First-principles data

r²SCAN predicts that the bcc Fe grain boundary (symmetric tilt, Σ19, GB plane (116), rotation axis [1-10]) (remark: r2SCAN probably overstates its magnetism) has a distance of closest approach between Fe atoms of 2.36 Å.